Simulation summary

* ZnLaLiAs2 (P3m1, No. 156): r²SCAN+rVV10 ΔEf -1.1 eV per atom
* CdCsSb (I4_1md, No. 109): r²SCAN+rVV10 ΔEf -0.4 eV per atom